* ZnSe, Mo in an interstitial position, best-case growth conditions for incorporation, μ_Mo = 0 eV with the elemental standard state as zero: r2SCAN with HSE06 band edges (remark: a lower state may be missing; an unsure finite-size correction; not checked against measurements) formation energy in the +3 charge state with the Fermi level at the valence band maximum 0.85 eV
* ZrF₂(OH)₂⁻(g) → ZrF₂(OH)⁻(g) + OH(g): ωB97M-V//ωB97X-D3(BJ) (remark: not checked against measurements; the ion is at best metastable; a dipole-bound anion wouldn't show in this basis) dissociation energy D_0 4.63 eV
* pseudomorphic Ir on clean Ti-terminated TiN(111): rev-vdW-DF2 (remark: the same calculation in r2SCAN+rVV10 missed its lab check on wetting; the slab's magnetism may be an artefact) differential formation energy per atom of monolayer 1, unstrained bulk metal reference (wetting if negative) -0.80 eV, layer 2 addition energy per atom, relative to the equilibrium bulk metal 1.07 eV, layer 3 addition energy per atom, relative to the equilibrium bulk metal 0.33 eV, excess surface energy of the monolayer-covered substrate over the bare substrate, bulk-metal reference -1.67 J/m2, mean adatom binding energy in the first ML, gas-phase atom reference (positive = bound) 8.51 eV
* single gas-phase pair of neutral He and Hg atoms, lowest-energy electronic solution found: scalar-relativistic r2SCAN E(next) − E(lowest) for the electron configurations found at R = 0.35 Å 0.21 eV, E(next) − E(lowest) for the electron configurations found at R = 0.4 Å 0.06 eV, E(next) − E(lowest) for the electron configurations found at R = 0.45 Å 0.02 eV, E(next) − E(lowest) for the electron configurations found at R = 0.5 Å 0.05 eV, E(next) − E(lowest) for the electron configurations found at R = 0.6 Å 0.09 eV, E(next) − E(lowest) for the electron configurations found at R = 0.7 Å 0.19 eV
* As dangling bond backed by one As atom, one Ga atom and one In atom near the Al₂O₃ interface with the As-terminated (001) face of In₀.₅Ga₀.₅As, 1.4 Å into the In0.5Ga0.5As from interface 2, the lower As-terminated (001) face of In0.5Ga0.5As against Al2O3, total charge +1, reaction: As-H + H in a bond of the channel → bare As + H2: r2SCAN + transition-state theory with a kT/h prefactor (remark: one path at one site in one model; the bonds that change differ from those named; more than one step, with one saddle converged; the reactants have a lower arrangement; not checked against measurements) log10(k_f/s⁻¹) with zero-point energy correction at 125 °C -5.9, log10(k_f/s⁻¹) with zero-point energy correction at 400 °C 2.0
* freestanding nanosheet of polar Pmn2_1-phase HfO₂ with (010) faces and 6 cation layers, Miller indices referred to a 3.4 × 5.1 × 3.8 Å cell, clean surface: LDA on r2SCAN+rVV10 geometries (remark: not checked against measurements) surface energy per unit area (mean of both faces) 1.28 J/m2, relative energy with the bulk monoclinic (P21/c) phase set to zero 444.7 meV per cation, E(parent bulk) − E(monoclinic P21/c bulk) 101.0 meV per cation, unsigned vacuum potential jump ΔV_vac between opposite faces 0.00 eV
* Si-site Al at the Σ11 symmetric tilt grain boundary with (113) boundary plane and [11̄0] tilt axis in fluorite NiSi₂, solute coverage of one atom per 0.72 nm²: RPBE (remark: not checked against measurements) E_seg at the most stable segregation site, relative to a substitutional site in bulk NiSi₂ (negative if bound) 0.04 eV
* sulfur substituted for scandium at the coincidence-site-lattice (CSL) interface of Al₃Sc(111) and Ru(0001), areal solute density 1/0.87 nm⁻², commensurate 3:13 surface cells, θ = 16.1°, ε(Ru) = 2.7%, 2.7%: RPBE (remark: not checked against measurements; an idealized interface, with no sites tried inside the Ru) E_seg at the most stable segregation site, relative to a substitutional site in bulk Al₃Sc (negative if bound) -1.21 eV
* gas-phase ion-pair formation e⁻ + Si(nPr)Cl → SiCl⁻ + nPr⁺ (rearranged) + e⁻: PBE0-D3(BJ)//ωB97X-D3(BJ) (remark: not checked against measurements) 0 K thermochemical threshold energy 8.76 eV
* 4H-SiC(0001), with one H on each top Si atom, after adsorbing 12.2 H per nm², reaction 1/2 H2(g) → H(surface), surface unit cell of 0.98 nm²: RPBE//r2SCAN+rVV10 (remark: r2SCAN+rVV10 missed its lab check on metals; a rebuilt layer, which a real surface needn't reach; on the hexagonally stacked one of this polytype's two terraces) mean energy change of the reaction on going from zero to this coverage 0.22 eV, average reaction energy from 8.1 per nm² to this coverage 0.36 eV
* amorphous In-Ga-Zn oxide (In:Ga:Zn = 5:1:3), O atom (bonded to 3 In and 1 Zn; 3.77 Å from the defect) at an O vacancy holding one H (charge -1; as H on metal; the missing O was bonded to 1 Ga and 2 Zn; nearest metals In at 1.6 Å, In at 1.8 Å, Zn at 1.9 Å, Zn at 3.5 Å and In at 3.6 Å): HSE06 on r2SCAN geometries (remark: such values missed their lab check; a learned potential made the glass; it may ionize in a larger cell; metals trap two of the electrons, and in HSE06 such forms are almost never as stable as charge +1) ¹⁷O C_Q 1.28 MHz
* a-TiO₂ slab with 4.1 surface OH per nm², MoCl5 adsorbed on a full inhibitor layer of acetic acid (bound by AcOH + OH* → C2H3O2* + H2O; 4.1 per nm²), 1.46 nm² surface unit cell: rev-vdW-DF2//r2SCAN+rVV10 (remark: not checked against measurements; one patch of a glass that a learned potential made) molecular E_ads, negative for exothermic adsorption -0.93 eV
* oxygen interstitial at the coincident-site interface joining Al₃Sc(111) to the N-terminated WC-type TaN(0001) face, 1 solute per 0.87 nm², 1:4 surface unit cell match, twist angle 0°, TaN strain -1.6% and -1.6%: r2SCAN (remark: not checked against measurements; an idealized interface, with no sites tried inside the TaN; the fracture surfaces are metastable; the conductor would break within itself first) ΔE_FS of an interstitial solute, bulk Al₃Sc site to TaN fracture surface (negative if bound) -0.10 eV
* (0001) surface of ruthenium with every fcc hollow occupied by one hydrogen atom, O atom (in H2O2; bonded to H and O; donating an H bond to O) of reacted O3 (split into H2O2 (with H2 from the slab, on Ru) and O (on Ru)), areal coverage of 0.99 per square nanometer: PBEsol ΔSCF on r2SCAN+rVV10 geometries (remark: other products may be lower) oxygen 1s electron binding energy below the Fermi level after calibration against a single experimental peak 531.71 eV
* the reaction AlF2I* → AlF2* + I* on Al/Ir-terminated IrAl(110): harmonic transition-state theory on RPBE//rev-vdW-DF2 (remark: a pose with a barely broken bond is lower; DFT didn't follow the whole path) log10 k_f(200 °C) in s⁻¹ 12.0, log10 k_f(300 °C) in s⁻¹ 12.1, log10 k_f(400 °C) in s⁻¹ 12.1
* bond scission in a free FeI(CO)₃ molecule to form FeI(CO)₂ and CO: r2SCAN-D4//ωB97X-D3(BJ) (remark: not checked against measurements; a ground state's spin is unsure) bond cleavage energy at 0 K 1.44 eV